Simulation summary

1. Mg-Bi compound Mg8Bi (I4/mmm), (101) facet, 12.1 Å film: HSEsol+SOC density of states within about 0.2 eV of the Fermi level 0.416 states/eV per atom
2. Ta-W-Mo compound Ta4W2Mo3 (P-3m1), (10-10) facet, 7.8 Å film: HSE06 density of states within about 0.2 eV of the Fermi level 0.695 states/eV per atom
3. Hf-Pt-Ni-In compound HfPtNiIn, (110) slab, about 9 Å thick, with Ga for the outermost In: HSE06 density of states within about 0.2 eV of the Fermi level 0.470 states/eV per atom
4. Au3Ag2In4 (P3m1): HSEsol (remark: doubtful) density of states within about 0.2 eV of the Fermi level 0.302 states/eV per atom
5. Ga3AlN2P2 (R3m): HSE06 density of states within about 0.2 eV of the Fermi level 0.032 states/eV per atom
6. Sr-Pt-Al compound SrPtAl2 (R-3m), (11-20) facet, 10.8 Å film: r2SCAN (remark: doubtful) density of states within about 0.2 eV of the Fermi level 0.601 states/eV per atom
7. Ti-Ta-Co compound Ti2TaCo3 (Imma), (001) facet, 17.6 Å film: PBEsol density of states within about 0.2 eV of the Fermi level 0.911 states/eV per atom
8. Zr2PdH2, (100) film, about 8 Å thick: SOGGA density of states within about 0.2 eV of the Fermi level 0.829 states/eV per atom
9. Ba-Rh-Zn compound BaRh2Zn2 (I4/mmm): PBEsol density of states within about 0.2 eV of the Fermi level 0.442 states/eV per atom
10. Mn-Pd compound Mn2Pd3 (I4/mmm), (101) facet, 9.0 Å film: LDA (remark: not the ground state) density of states within about 0.2 eV of the Fermi level 0.562 states/eV per atom, spin polarisation near the Fermi level -16.37 %, largest spin moment on one atom 4.064 μB
11. SrAuZnSi2 (strontium gold zinc silicide) (I-4m2), (100) facet, 4.3 Å film: r2SCAN density of states within about 0.2 eV of the Fermi level 0.296 states/eV per atom
12. Ca3Al2Si2 (Immm), (010) surface, 11.1 Å film: PBEsol density of states within about 0.2 eV of the Fermi level 0.426 states/eV per atom
13. Mo-Ru-Al compound MoRuAl (I4mm), (110) facet, 6.2 Å film: r²SCAN+SOC density of states within about 0.2 eV of the Fermi level 0.610 states/eV per atom
14. LaCu2P2 (lanthanum copper phosphide) (I4/mmm), (100) facet, 3.9 Å film: HSE06 density of states within about 0.2 eV of the Fermi level 0.194 states/eV per atom
15. TiMo2 (P-3m1), (0001) surface, 8.3 Å film: r²SCAN+rVV10+SOC density of states within about 0.2 eV of the Fermi level 1.024 states/eV per atom
16. CoAg2Al2 (I4mm), (110) surface, 14.6 Å film: PBEsol density of states within about 0.2 eV of the Fermi level 0.512 states/eV per atom, spin polarisation near the Fermi level -12.81 %, largest spin moment on one atom 0.690 μB
17. Sc6Ag5Sn, (001) film, about 7 Å thick ({110} on the underlying cubic axes): HSE06 density of states within about 0.2 eV of the Fermi level 0.686 states/eV per atom
18. BaMn2Bi2 (I4/mmm), (100) surface, 9.1 Å film: HSE06 (remark: not the ground state) density of states within about 0.2 eV of the Fermi level 0.296 states/eV per atom, spin polarisation near the Fermi level -40.24 %, largest spin moment on one atom 4.480 μB
19. Mg-Ag-Zn compound Mg4Ag5Zn (P4/mmm), (110) facet, 6.9 Å film: r²SCAN+SOC density of states within about 0.2 eV of the Fermi level 0.322 states/eV per atom
20. Ru-Co-Cu-Al compound RuCoCu2Al5 (Imm2), (010) facet, 6.2 Å film: MS-PBEl density of states within about 0.2 eV of the Fermi level 0.589 states/eV per atom, spin polarisation near the Fermi level -9.16 %, largest spin moment on one atom 1.533 μB
21. Sr-Ga-Al compound Sr2Ga2Al (C2/m), (010) facet, 6.9 Å film: PBEsol density of states within about 0.2 eV of the Fermi level 0.574 states/eV per atom
22. Cr-Pd-Au compound CrPd3Au (C2/c): PBEsol (remark: not the ground state) density of states within about 0.2 eV of the Fermi level 1.216 states/eV per atom, spin polarisation near the Fermi level 58.05 %, shear modulus (Hill average) 54.64 GPa, Young's modulus (Hill average) 148.8 GPa, largest spin moment on one atom 3.093 μB, Poisson's ratio (Hill average) 0.361
23. In2GaTe2Se (100) surface (I4mm), 4.2 Å film: r²SCAN+D4 density of states within about 0.2 eV of the Fermi level 0.440 states/eV per atom
24. Ba-Au compound Ba3Au (R-3m): HSE06 density of states within about 0.2 eV of the Fermi level 0.910 states/eV per atom, mean Fermi velocity 3.170 10⁵ m/s